Relaxed structures from a DFT study of these cases:
- a 2-atom Bi cluster on bare C54-TiSi2(001)
- a single Bi adatom on bare C54-TiSi2(001)
- a 3-atom Bi cluster on bare C54-TiSi2(001)

They can include metastable forms and reference structures, such as a clean host or a free molecule. Learned potentials proposed many of the starting structures, and made any amorphous part.

A slab (BiSi64Ti32), relaxed in r2SCAN+rVV10 with the first 48 atoms held:
97
Lattice="12.5473 0 0 -1.763 12.492 0 0 0 25" pbc="T T F"
Si 4.962 0.254 2
Ti 2.242 0.781 2
Si 12.07 1.307 2
Si 9.447 1.816 2
Ti 6.727 2.342 2
Si 4.008 2.869 2
Si 1.384 3.377 2
Ti 11.212 3.904 2
Si 8.493 4.43 2
Si 5.869 4.938 2
Ti 3.15 5.465 2
Si 0.43 5.992 2
Si 10.354 6.5 2
Ti 7.634 7.027 2
Si 4.915 7.553 2
Si 2.292 8.062 2
Ti -0.428 8.588 2
Si 9.4 9.115 2
Si 6.776 9.623 2
Ti 4.057 10.15 2
Si 1.338 10.676 2
Si -1.286 11.184 2
Ti 8.542 11.711 2
Si 5.822 12.238 2
Ti 0 0 4.127
Si 9.828 0.527 4.127
Si 7.204 1.035 4.127
Ti 4.485 1.562 4.127
Si 1.765 2.088 4.127
Si 11.689 2.596 4.127
Ti 8.97 3.123 4.127
Si 6.25 3.65 4.127
Si 3.627 4.158 4.127
Ti 0.907 4.684 4.127
Si 10.735 5.211 4.127
Si 8.111 5.719 4.127
Ti 5.392 6.246 4.127
Si 2.673 6.773 4.127
Si 0.049 7.281 4.127
Ti 9.877 7.807 4.127
Si 7.158 8.334 4.127
Si 4.534 8.842 4.127
Ti 1.814 9.369 4.127
Si -0.905 9.896 4.127
Si 9.019 10.404 4.127
Ti 6.299 10.93 4.127
Si 3.58 11.457 4.127
Si 0.956 11.965 4.127
Ti 11.657 6.246 6.234
Ti 8.097 9.369 6.234
Ti 6.257 0.001 6.281
Si 3.54 0.574 6.327
Si 0.91 1.039 6.26
Ti 10.758 1.562 6.337
Si 8.06 2.085 6.26
Si 5.43 2.55 6.328
Ti 2.713 3.122 6.28
Si -0.042 3.71 6.281
Si 9.867 4.215 6.251
Ti 7.18 4.697 6.323
Si 4.488 5.181 6.273
Si 1.852 5.669 6.275
Si 8.925 6.828 6.283
Si 6.302 7.32 6.255
Si 0.904 8.295 6.255
Si 10.829 8.787 6.283
Si 5.355 9.946 6.275
Si 2.718 10.434 6.273
Ti 0.026 10.918 6.323
Si 9.887 11.4 6.251
Si 7.248 11.905 6.28
Ti 3.603 7.808 6.351
Ti 8.736 0.794 8.365
Ti 0.234 2.329 8.365
Si 10.195 3.128 8.383
Si 7.725 3.219 8.388
Ti 4.99 3.872 8.422
Si 2.056 4.363 8.411
Ti 9.335 5.543 8.39
Si 6.663 6.206 8.375
Si 4.158 6.306 8.396
Ti 1.439 6.98 8.385
Ti 5.768 8.635 8.386
Si 3.049 9.309 8.396
Si 0.544 9.409 8.375
Ti 10.418 10.073 8.39
Si 5.15 11.253 8.411
Ti 2.218 11.744 8.421
Si -0.517 12.397 8.388
Si 9.56 12.487 8.383
Si 6.165 1.224 8.512
Si 2.805 1.902 8.512
Si -0.488 5.056 8.453
Si 11.266 7.414 8.459
Si 8.488 8.201 8.458
Si 7.694 10.56 8.453
Bi 4.485 1.561 10.516

A slab (BiSi64Ti32), relaxed in RPBE with the first 48 atoms held:
97
Lattice="12.5473 0 0 -1.763 12.492 0 0 0 25" pbc="T T F"
Si 4.962 0.254 2
Ti 2.242 0.781 2
Si 12.07 1.307 2
Si 9.447 1.816 2
Ti 6.727 2.342 2
Si 4.008 2.869 2
Si 1.384 3.377 2
Ti 11.212 3.904 2
Si 8.493 4.43 2
Si 5.869 4.938 2
Ti 3.15 5.465 2
Si 0.43 5.992 2
Si 10.354 6.5 2
Ti 7.634 7.027 2
Si 4.915 7.553 2
Si 2.292 8.062 2
Ti -0.428 8.588 2
Si 9.4 9.115 2
Si 6.776 9.623 2
Ti 4.057 10.15 2
Si 1.338 10.676 2
Si -1.286 11.184 2
Ti 8.542 11.711 2
Si 5.822 12.238 2
Ti 0 0 4.127
Si 9.828 0.527 4.127
Si 7.204 1.035 4.127
Ti 4.485 1.562 4.127
Si 1.765 2.088 4.127
Si 11.689 2.596 4.127
Ti 8.97 3.123 4.127
Si 6.25 3.65 4.127
Si 3.627 4.158 4.127
Ti 0.907 4.684 4.127
Si 10.735 5.211 4.127
Si 8.111 5.719 4.127
Ti 5.392 6.246 4.127
Si 2.673 6.773 4.127
Si 0.049 7.281 4.127
Ti 9.877 7.807 4.127
Si 7.158 8.334 4.127
Si 4.534 8.842 4.127
Ti 1.814 9.369 4.127
Si -0.905 9.896 4.127
Si 9.019 10.404 4.127
Ti 6.299 10.93 4.127
Si 3.58 11.457 4.127
Si 0.956 11.965 4.127
Ti 6.262 0.002 6.322
Si 0.921 1.028 6.304
Si 8.049 2.095 6.304
Ti 2.708 3.121 6.322
Si -0.04 3.7 6.316
Si 9.879 4.201 6.292
Ti 7.18 4.696 6.335
Si 4.475 5.194 6.313
Si 1.85 5.679 6.317
Ti 11.658 6.248 6.278
Si 8.925 6.817 6.321
Si 6.313 7.307 6.299
Si 0.893 8.308 6.299
Si 10.828 8.798 6.32
Ti 8.096 9.367 6.278
Si 5.357 9.936 6.318
Si 2.731 10.42 6.313
Ti 0.027 10.919 6.335
Si 9.875 11.414 6.292
Si 7.247 11.914 6.315
Si 3.546 0.562 6.368
Ti 10.758 1.561 6.36
Si 5.423 2.561 6.368
Ti 3.603 7.807 6.355
Si 11.322 0.04 8.444
Ti 8.703 0.788 8.444
Ti 0.267 2.336 8.444
Si 10.196 3.083 8.444
Si 6.66 6.144 8.444
Si 0.547 9.471 8.444
Si 7.701 3.263 8.469
Ti 4.976 3.886 8.509
Si 2.109 4.386 8.484
Si -0.481 5.029 8.509
Ti 9.338 5.525 8.474
Si 4.131 6.358 8.46
Ti 1.416 6.991 8.472
Si 11.233 7.447 8.512
Si 8.521 8.168 8.512
Ti 5.79 8.624 8.472
Si 3.076 9.257 8.46
Ti 10.416 10.09 8.474
Si 7.687 10.586 8.509
Si 5.098 11.229 8.484
Ti 2.231 11.729 8.509
Si -0.494 12.352 8.469
Si 6.122 1.252 8.575
Si 2.849 1.871 8.574
Bi 4.484 1.562 10.66

A slab (BiSi64Ti32), relaxed in PBEsol with the first 48 atoms held:
97
Lattice="12.5473 0 0 -1.763 12.492 0 0 0 25" pbc="T T F"
Si 4.962 0.254 2
Ti 2.242 0.781 2
Si 12.07 1.307 2
Si 9.447 1.816 2
Ti 6.727 2.342 2
Si 4.008 2.869 2
Si 1.384 3.377 2
Ti 11.212 3.904 2
Si 8.493 4.43 2
Si 5.869 4.938 2
Ti 3.15 5.465 2
Si 0.43 5.992 2
Si 10.354 6.5 2
Ti 7.634 7.027 2
Si 4.915 7.553 2
Si 2.292 8.062 2
Ti -0.428 8.588 2
Si 9.4 9.115 2
Si 6.776 9.623 2
Ti 4.057 10.15 2
Si 1.338 10.676 2
Si -1.286 11.184 2
Ti 8.542 11.711 2
Si 5.822 12.238 2
Ti 0 0 4.127
Si 9.828 0.527 4.127
Si 7.204 1.035 4.127
Ti 4.485 1.562 4.127
Si 1.765 2.088 4.127
Si 11.689 2.596 4.127
Ti 8.97 3.123 4.127
Si 6.25 3.65 4.127
Si 3.627 4.158 4.127
Ti 0.907 4.684 4.127
Si 10.735 5.211 4.127
Si 8.111 5.719 4.127
Ti 5.392 6.246 4.127
Si 2.673 6.773 4.127
Si 0.049 7.281 4.127
Ti 9.877 7.807 4.127
Si 7.158 8.334 4.127
Si 4.534 8.842 4.127
Ti 1.814 9.369 4.127
Si -0.905 9.896 4.127
Si 9.019 10.404 4.127
Ti 6.299 10.93 4.127
Si 3.58 11.457 4.127
Si 0.956 11.965 4.127
Si 9.866 4.209 6.245
Ti 11.662 6.247 6.243
Ti 8.091 9.368 6.242
Si 9.888 11.406 6.245
Si 3.559 0.559 6.322
Si 0.905 1.033 6.256
Ti 10.758 1.561 6.326
Si 8.064 2.091 6.256
Si 5.411 2.563 6.322
Ti 2.707 3.125 6.277
Si -0.028 3.697 6.27
Ti 7.183 4.696 6.303
Si 4.492 5.183 6.267
Si 1.844 5.683 6.272
Si 8.934 6.815 6.278
Si 6.298 7.311 6.252
Ti 3.603 7.807 6.328
Si 0.908 8.304 6.252
Si 10.82 8.8 6.278
Si 5.363 9.932 6.272
Si 2.715 10.432 6.267
Ti 0.024 10.919 6.303
Si 7.235 11.918 6.27
Ti 4.501 12.49 6.277
Si 11.307 0.039 8.358
Ti 8.689 0.788 8.351
Ti 0.28 2.334 8.352
Si 10.21 3.083 8.358
Si 7.711 3.254 8.383
Ti 4.981 3.887 8.426
Si 2.117 4.397 8.397
Si -0.471 5.008 8.42
Ti 9.354 5.521 8.387
Si 6.669 6.158 8.361
Si 4.124 6.342 8.373
Ti 1.401 6.992 8.379
Si 11.225 7.461 8.424
Si 8.53 8.154 8.423
Ti 5.805 8.623 8.379
Si 3.082 9.273 8.374
Si 0.537 9.457 8.361
Ti 10.4 10.094 8.387
Si 7.677 10.607 8.42
Si 5.09 11.217 8.398
Ti 2.226 11.728 8.426
Si -0.504 12.362 8.383
Si 6.112 1.27 8.454
Si 2.858 1.853 8.454
Bi 4.485 1.562 10.501

A slab (Bi2Si64Ti32), relaxed in r2SCAN+rVV10 with the first 48 atoms held:
98
Lattice="12.5473 0 0 -1.763 12.492 0 0 0 25" pbc="T T F"
Si 4.962 0.254 2
Ti 2.242 0.781 2
Si 12.07 1.307 2
Si 9.447 1.816 2
Ti 6.727 2.342 2
Si 4.008 2.869 2
Si 1.384 3.377 2
Ti 11.212 3.904 2
Si 8.493 4.43 2
Si 5.869 4.938 2
Ti 3.15 5.465 2
Si 0.43 5.992 2
Si 10.354 6.5 2
Ti 7.634 7.027 2
Si 4.915 7.553 2
Si 2.292 8.062 2
Ti -0.428 8.588 2
Si 9.4 9.115 2
Si 6.776 9.623 2
Ti 4.057 10.15 2
Si 1.338 10.676 2
Si -1.286 11.184 2
Ti 8.542 11.711 2
Si 5.822 12.238 2
Ti 0 0 4.127
Si 9.828 0.527 4.127
Si 7.204 1.035 4.127
Ti 4.485 1.562 4.127
Si 1.765 2.088 4.127
Si 11.689 2.596 4.127
Ti 8.97 3.123 4.127
Si 6.25 3.65 4.127
Si 3.627 4.158 4.127
Ti 0.907 4.684 4.127
Si 10.735 5.211 4.127
Si 8.111 5.719 4.127
Ti 5.392 6.246 4.127
Si 2.673 6.773 4.127
Si 0.049 7.281 4.127
Ti 9.877 7.807 4.127
Si 7.158 8.334 4.127
Si 4.534 8.842 4.127
Ti 1.814 9.369 4.127
Si -0.905 9.896 4.127
Si 9.019 10.404 4.127
Ti 6.299 10.93 4.127
Si 3.58 11.457 4.127
Si 0.956 11.965 4.127
Si 8.069 2.022 6.25
Si 6.297 7.328 6.248
Ti 8.079 9.377 6.235
Ti 4.51 12.488 6.237
Si 3.541 0.568 6.276
Si 0.91 1.072 6.267
Ti 10.758 1.544 6.27
Si 5.44 2.533 6.281
Ti 2.698 3.111 6.258
Si -0.029 3.671 6.293
Si 9.899 4.136 6.275
Ti 7.178 4.679 6.337
Si 4.49 5.199 6.253
Si 1.837 5.661 6.328
Si 8.928 6.837 6.316
Ti 3.603 7.815 6.332
Si 0.913 8.31 6.278
Si 10.797 8.824 6.269
Si 5.346 9.947 6.28
Si 2.72 10.441 6.258
Ti 0.019 10.937 6.34
Si 9.849 11.462 6.255
Si 7.24 11.927 6.284
Ti -0.876 6.242 6.363
Si 11.269 0.16 8.373
Ti 8.575 0.703 8.418
Si 5.865 1.188 8.448
Si 3.311 1.88 8.408
Ti 0.453 2.399 8.421
Si 10.251 2.892 8.387
Si 7.754 3.128 8.365
Ti 5.152 3.906 8.366
Ti 9.263 5.41 8.406
Si 4.188 6.333 8.372
Si 6.676 6.266 8.378
Ti 1.415 6.972 8.424
Ti 5.764 8.654 8.381
Si 3.059 9.321 8.38
Si 0.534 9.426 8.402
Ti 10.376 10.161 8.359
Si 7.644 10.571 8.417
Ti 2.18 11.752 8.389
Si -0.542 12.428 8.384
Si 2.592 4.336 8.451
Si 11.79 4.828 8.501
Si 11.175 7.64 8.531
Si 8.562 8.19 8.473
Si 4.906 11.295 8.451
Bi 0.959 4.676 10.55
Bi 10.558 6.273 10.771

A slab (Bi2Si64Ti32), relaxed in r2SCAN+rVV10 with the first 48 atoms held:
98
Lattice="12.5473 0 0 -1.763 12.492 0 0 0 25" pbc="T T F"
Si 4.962 0.254 2
Ti 2.242 0.781 2
Si 12.07 1.307 2
Si 9.447 1.816 2
Ti 6.727 2.342 2
Si 4.008 2.869 2
Si 1.384 3.377 2
Ti 11.212 3.904 2
Si 8.493 4.43 2
Si 5.869 4.938 2
Ti 3.15 5.465 2
Si 0.43 5.992 2
Si 10.354 6.5 2
Ti 7.634 7.027 2
Si 4.915 7.553 2
Si 2.292 8.062 2
Ti -0.428 8.588 2
Si 9.4 9.115 2
Si 6.776 9.623 2
Ti 4.057 10.15 2
Si 1.338 10.676 2
Si -1.286 11.184 2
Ti 8.542 11.711 2
Si 5.822 12.238 2
Ti 0 0 4.127
Si 9.828 0.527 4.127
Si 7.204 1.035 4.127
Ti 4.485 1.562 4.127
Si 1.765 2.088 4.127
Si 11.689 2.596 4.127
Ti 8.97 3.123 4.127
Si 6.25 3.65 4.127
Si 3.627 4.158 4.127
Ti 0.907 4.684 4.127
Si 10.735 5.211 4.127
Si 8.111 5.719 4.127
Ti 5.392 6.246 4.127
Si 2.673 6.773 4.127
Si 0.049 7.281 4.127
Ti 9.877 7.807 4.127
Si 7.158 8.334 4.127
Si 4.534 8.842 4.127
Ti 1.814 9.369 4.127
Si -0.905 9.896 4.127
Si 9.019 10.404 4.127
Ti 6.299 10.93 4.127
Si 3.58 11.457 4.127
Si 0.956 11.965 4.127
Ti 6.253 0.005 6.228
Ti 8.071 9.38 6.228
Si 2.709 10.458 6.247
Si 9.845 11.438 6.249
Si 3.526 0.571 6.264
Si 0.941 1.054 6.292
Si 8.04 2.036 6.271
Si 5.425 2.544 6.289
Ti 2.716 3.129 6.267
Si -0.093 3.638 6.307
Si 9.921 4.183 6.299
Ti 7.188 4.686 6.315
Si 4.506 5.185 6.262
Si 1.888 5.687 6.265
Ti -0.855 6.228 6.314
Si 8.941 6.818 6.284
Si 6.281 7.327 6.26
Ti 3.589 7.834 6.328
Si 0.888 8.317 6.26
Si 10.83 8.799 6.263
Si 5.352 9.964 6.289
Ti 0.01 10.928 6.307
Si 7.253 11.935 6.303
Ti 10.765 1.551 6.353
Si 11.239 0.092 8.448
Si 5.848 1.19 8.444
Si 3.11 1.809 8.418
Si 9.966 2.867 8.43
Si 7.578 3.153 8.384
Ti 5.021 3.873 8.388
Si 0.262 4.94 8.38
Ti 9.177 5.432 8.396
Si 6.626 6.218 8.386
Si 4.16 6.303 8.382
Ti 1.599 7.083 8.358
Si 10.913 7.525 8.393
Ti 5.781 8.672 8.386
Si 3.106 9.396 8.368
Si 0.562 9.467 8.383
Ti 10.4 10.123 8.364
Si 7.726 10.579 8.448
Ti 2.188 11.781 8.39
Si -0.558 12.309 8.384
Ti 8.536 0.697 8.479
Ti 0.364 2.3 8.501
Si 8.448 8.205 8.461
Si 4.874 11.301 8.453
Si 2.468 4.11 8.701
Bi 11.116 4.362 10.418
Bi 10.592 1.299 10.791

A slab (Bi2Si64Ti32), relaxed in RPBE with the first 48 atoms held:
98
Lattice="12.5473 0 0 -1.763 12.492 0 0 0 25" pbc="T T F"
Si 4.962 0.254 2
Ti 2.242 0.781 2
Si 12.07 1.307 2
Si 9.447 1.816 2
Ti 6.727 2.342 2
Si 4.008 2.869 2
Si 1.384 3.377 2
Ti 11.212 3.904 2
Si 8.493 4.43 2
Si 5.869 4.938 2
Ti 3.15 5.465 2
Si 0.43 5.992 2
Si 10.354 6.5 2
Ti 7.634 7.027 2
Si 4.915 7.553 2
Si 2.292 8.062 2
Ti -0.428 8.588 2
Si 9.4 9.115 2
Si 6.776 9.623 2
Ti 4.057 10.15 2
Si 1.338 10.676 2
Si -1.286 11.184 2
Ti 8.542 11.711 2
Si 5.822 12.238 2
Ti 0 0 4.127
Si 9.828 0.527 4.127
Si 7.204 1.035 4.127
Ti 4.485 1.562 4.127
Si 1.765 2.088 4.127
Si 11.689 2.596 4.127
Ti 8.97 3.123 4.127
Si 6.25 3.65 4.127
Si 3.627 4.158 4.127
Ti 0.907 4.684 4.127
Si 10.735 5.211 4.127
Si 8.111 5.719 4.127
Ti 5.392 6.246 4.127
Si 2.673 6.773 4.127
Si 0.049 7.281 4.127
Ti 9.877 7.807 4.127
Si 7.158 8.334 4.127
Si 4.534 8.842 4.127
Ti 1.814 9.369 4.127
Si -0.905 9.896 4.127
Si 9.019 10.404 4.127
Ti 6.299 10.93 4.127
Si 3.58 11.457 4.127
Si 0.956 11.965 4.127
Si 3.539 0.559 6.315
Si 0.922 1.059 6.308
Ti 10.759 1.546 6.287
Si 8.061 2.034 6.293
Si 5.441 2.541 6.314
Ti 2.7 3.113 6.297
Si -0.027 3.663 6.333
Si 9.907 4.13 6.324
Si 4.478 5.211 6.295
Si 6.309 7.317 6.289
Ti 3.601 7.816 6.343
Si 0.897 8.321 6.324
Si 10.8 8.827 6.312
Ti 8.083 9.376 6.275
Si 5.346 9.939 6.317
Si 2.729 10.429 6.301
Ti 0.019 10.935 6.349
Si 9.843 11.473 6.299
Si 7.241 11.937 6.32
Ti 4.509 12.487 6.277
Ti 7.18 4.678 6.358
Si 1.83 5.673 6.368
Ti -0.877 6.242 6.413
Si 8.93 6.826 6.352
Si 7.759 3.169 8.433
Ti 5.135 3.907 8.443
Si 6.673 6.225 8.446
Si 4.161 6.373 8.444
Si 3.057 9.266 8.449
Ti 10.354 10.168 8.444
Si 11.268 0.222 8.451
Ti 8.572 0.711 8.502
Si 5.866 1.216 8.506
Si 3.289 1.866 8.477
Ti 0.476 2.39 8.504
Si 10.284 2.847 8.474
Si 2.555 4.358 8.515
Ti 9.279 5.419 8.495
Ti 1.4 6.976 8.516
Si 8.56 8.163 8.534
Ti 5.762 8.641 8.464
Si 0.512 9.479 8.471
Si 7.628 10.591 8.476
Si 4.92 11.269 8.509
Ti 2.198 11.745 8.473
Si -0.52 12.378 8.451
Si 11.827 4.829 8.593
Si 11.175 7.631 8.624
Bi 0.982 4.655 10.717
Bi 10.59 6.261 10.93

A slab (Bi2Si64Ti32), relaxed in PBEsol with the first 48 atoms held:
98
Lattice="12.5473 0 0 -1.763 12.492 0 0 0 25" pbc="T T F"
Si 4.962 0.254 2
Ti 2.242 0.781 2
Si 12.07 1.307 2
Si 9.447 1.816 2
Ti 6.727 2.342 2
Si 4.008 2.869 2
Si 1.384 3.377 2
Ti 11.212 3.904 2
Si 8.493 4.43 2
Si 5.869 4.938 2
Ti 3.15 5.465 2
Si 0.43 5.992 2
Si 10.354 6.5 2
Ti 7.634 7.027 2
Si 4.915 7.553 2
Si 2.292 8.062 2
Ti -0.428 8.588 2
Si 9.4 9.115 2
Si 6.776 9.623 2
Ti 4.057 10.15 2
Si 1.338 10.676 2
Si -1.286 11.184 2
Ti 8.542 11.711 2
Si 5.822 12.238 2
Ti 0 0 4.127
Si 9.828 0.527 4.127
Si 7.204 1.035 4.127
Ti 4.485 1.562 4.127
Si 1.765 2.088 4.127
Si 11.689 2.596 4.127
Ti 8.97 3.123 4.127
Si 6.25 3.65 4.127
Si 3.627 4.158 4.127
Ti 0.907 4.684 4.127
Si 10.735 5.211 4.127
Si 8.111 5.719 4.127
Ti 5.392 6.246 4.127
Si 2.673 6.773 4.127
Si 0.049 7.281 4.127
Ti 9.877 7.807 4.127
Si 7.158 8.334 4.127
Si 4.534 8.842 4.127
Ti 1.814 9.369 4.127
Si -0.905 9.896 4.127
Si 9.019 10.404 4.127
Ti 6.299 10.93 4.127
Si 3.58 11.457 4.127
Si 0.956 11.965 4.127
Si 8.073 2.029 6.246
Si 4.493 5.205 6.25
Si 6.296 7.322 6.244
Ti 8.083 9.375 6.245
Ti 4.508 12.488 6.243
Si 3.549 0.555 6.269
Si 0.905 1.068 6.262
Ti 10.758 1.545 6.256
Si 5.43 2.546 6.27
Ti 2.7 3.109 6.258
Si -0.016 3.662 6.286
Si 9.896 4.131 6.273
Ti 7.178 4.681 6.327
Si 1.819 5.678 6.32
Si 8.94 6.82 6.305
Ti 3.604 7.816 6.312
Si 0.914 8.315 6.276
Si 10.789 8.83 6.266
Si 5.355 9.935 6.271
Si 2.718 10.434 6.254
Ti 0.021 10.936 6.318
Si 9.857 11.467 6.255
Si 7.232 11.942 6.272
Ti -0.874 6.243 6.35
Si 7.745 3.171 8.348
Si 11.263 0.198 8.37
Ti 8.562 0.724 8.409
Si 5.855 1.243 8.415
Si 3.282 1.847 8.393
Ti 0.461 2.387 8.419
Si 10.275 2.863 8.39
Ti 5.113 3.907 8.357
Si 2.545 4.381 8.405
Ti 9.291 5.412 8.396
Si 6.687 6.228 8.362
Si 4.169 6.368 8.364
Ti 1.391 6.982 8.428
Ti 5.778 8.636 8.376
Si 3.066 9.276 8.365
Si 0.512 9.472 8.385
Ti 10.347 10.158 8.356
Si 7.614 10.62 8.386
Si 4.944 11.247 8.416
Ti 2.216 11.744 8.382
Si -0.515 12.391 8.366
Si 11.821 4.824 8.47
Si 11.19 7.635 8.518
Si 8.58 8.138 8.453
Bi 0.966 4.672 10.545
Bi 10.622 6.236 10.752

A slab (Bi3Si64Ti32), relaxed in r2SCAN+rVV10 with the first 48 atoms held:
99
Lattice="12.5473 0 0 -1.763 12.492 0 0 0 25" pbc="T T F"
Si 4.962 0.254 2
Ti 2.242 0.781 2
Si 12.07 1.307 2
Si 9.447 1.816 2
Ti 6.727 2.342 2
Si 4.008 2.869 2
Si 1.384 3.377 2
Ti 11.212 3.904 2
Si 8.493 4.43 2
Si 5.869 4.938 2
Ti 3.15 5.465 2
Si 0.43 5.992 2
Si 10.354 6.5 2
Ti 7.634 7.027 2
Si 4.915 7.553 2
Si 2.292 8.062 2
Ti -0.428 8.588 2
Si 9.4 9.115 2
Si 6.776 9.623 2
Ti 4.057 10.15 2
Si 1.338 10.676 2
Si -1.286 11.184 2
Ti 8.542 11.711 2
Si 5.822 12.238 2
Ti 0 0 4.127
Si 9.828 0.527 4.127
Si 7.204 1.035 4.127
Ti 4.485 1.562 4.127
Si 1.765 2.088 4.127
Si 11.689 2.596 4.127
Ti 8.97 3.123 4.127
Si 6.25 3.65 4.127
Si 3.627 4.158 4.127
Ti 0.907 4.684 4.127
Si 10.735 5.211 4.127
Si 8.111 5.719 4.127
Ti 5.392 6.246 4.127
Si 2.673 6.773 4.127
Si 0.049 7.281 4.127
Ti 9.877 7.807 4.127
Si 7.158 8.334 4.127
Si 4.534 8.842 4.127
Ti 1.814 9.369 4.127
Si -0.905 9.896 4.127
Si 9.019 10.404 4.127
Ti 6.299 10.93 4.127
Si 3.58 11.457 4.127
Si 0.956 11.965 4.127
Ti 2.706 3.124 6.232
Si 4.503 5.164 6.246
Si 0.912 8.303 6.24
Si 2.721 10.435 6.245
Ti 6.267 0.001 6.263
Si 3.531 0.58 6.265
Si 0.927 1.082 6.261
Ti 10.765 1.566 6.349
Si 8.031 2.07 6.279
Si 5.423 2.555 6.271
Si -0.071 3.661 6.295
Si 9.92 4.17 6.302
Ti 7.189 4.681 6.286
Si 1.888 5.665 6.274
Ti -0.859 6.234 6.294
Si 8.951 6.787 6.272
Si 6.299 7.287 6.27
Ti 3.604 7.81 6.321
Si 10.819 8.801 6.258
Ti 8.073 9.368 6.274
Si 5.361 9.95 6.334
Ti 0.005 10.939 6.329
Si 9.839 11.48 6.262
Si 7.24 11.939 6.328
Si 4.182 6.301 8.348
Ti 10.484 10.172 8.337
Si 5.658 1.267 8.389
Si 3.074 1.868 8.415
Ti 0.386 2.376 8.441
Si 9.97 2.836 8.439
Si 7.588 3.258 8.377
Ti 4.98 3.855 8.405
Si 0.066 5.033 8.411
Ti 9.332 5.467 8.419
Si 6.67 6.106 8.385
Ti 1.579 7.046 8.352
Si 11.158 7.588 8.382
Si 8.606 8.056 8.386
Ti 5.81 8.589 8.406
Si 3.069 9.344 8.379
Si 0.578 9.408 8.366
Si 7.928 10.669 8.44
Ti 2.089 11.732 8.363
Si -0.568 12.429 8.375
Si 11.252 0.165 8.516
Ti 8.441 0.74 8.471
Si 2.377 4.258 8.507
Si 4.665 11.276 8.491
Bi 11.163 4.151 10.491
Bi 6.308 10.834 10.544
Bi 10.177 1.103 10.84

A slab (Bi3Si64Ti32), relaxed in RPBE with the first 48 atoms held:
99
Lattice="12.5473 0 0 -1.763 12.492 0 0 0 25" pbc="T T F"
Si 4.962 0.254 2
Ti 2.242 0.781 2
Si 12.07 1.307 2
Si 9.447 1.816 2
Ti 6.727 2.342 2
Si 4.008 2.869 2
Si 1.384 3.377 2
Ti 11.212 3.904 2
Si 8.493 4.43 2
Si 5.869 4.938 2
Ti 3.15 5.465 2
Si 0.43 5.992 2
Si 10.354 6.5 2
Ti 7.634 7.027 2
Si 4.915 7.553 2
Si 2.292 8.062 2
Ti -0.428 8.588 2
Si 9.4 9.115 2
Si 6.776 9.623 2
Ti 4.057 10.15 2
Si 1.338 10.676 2
Si -1.286 11.184 2
Ti 8.542 11.711 2
Si 5.822 12.238 2
Ti 0 0 4.127
Si 9.828 0.527 4.127
Si 7.204 1.035 4.127
Ti 4.485 1.562 4.127
Si 1.765 2.088 4.127
Si 11.689 2.596 4.127
Ti 8.97 3.123 4.127
Si 6.25 3.65 4.127
Si 3.627 4.158 4.127
Ti 0.907 4.684 4.127
Si 10.735 5.211 4.127
Si 8.111 5.719 4.127
Ti 5.392 6.246 4.127
Si 2.673 6.773 4.127
Si 0.049 7.281 4.127
Ti 9.877 7.807 4.127
Si 7.158 8.334 4.127
Si 4.534 8.842 4.127
Ti 1.814 9.369 4.127
Si -0.905 9.896 4.127
Si 9.019 10.404 4.127
Ti 6.299 10.93 4.127
Si 3.58 11.457 4.127
Si 0.956 11.965 4.127
Si 3.527 0.575 6.305
Si 0.925 1.075 6.306
Si 8.023 2.088 6.329
Si 5.42 2.565 6.311
Ti 2.699 3.129 6.271
Si -0.06 3.663 6.337
Si 9.914 4.167 6.337
Ti 7.186 4.681 6.296
Si 4.49 5.176 6.289
Si 1.887 5.676 6.314
Ti -0.868 6.24 6.314
Si 8.947 6.781 6.312
Si 6.316 7.269 6.317
Ti 3.609 7.807 6.337
Si 0.904 8.312 6.282
Si 10.822 8.802 6.298
Ti 8.078 9.365 6.313
Si 2.731 10.423 6.289
Ti 0.007 10.939 6.345
Si 9.838 11.48 6.301
Ti 4.506 12.49 6.303
Ti 10.761 1.572 6.397
Si 5.366 9.933 6.371
Si 7.236 11.946 6.364
Si 4.179 6.346 8.416
Ti 1.56 7.053 8.443
Si 0.578 9.455 8.427
Ti 10.473 10.162 8.42
Ti 2.105 11.732 8.447
Si -0.559 12.396 8.444
Si 5.673 1.278 8.456
Si 3.071 1.866 8.48
Ti 0.384 2.389 8.528
Si 9.985 2.837 8.543
Si 7.587 3.334 8.46
Ti 4.964 3.859 8.489
Si 2.33 4.331 8.532
Si -0.061 5.087 8.489
Ti 9.386 5.481 8.505
Si 6.701 6.034 8.46
Si 11.223 7.573 8.465
Si 8.616 8.05 8.455
Ti 5.827 8.572 8.496
Si 3.096 9.3 8.455
Si 7.892 10.67 8.513
Si 11.245 0.173 8.599
Ti 8.431 0.742 8.554
Si 4.705 11.245 8.554
Bi 11.168 4.173 10.671
Bi 6.301 10.814 10.694
Bi 10.166 1.091 10.98
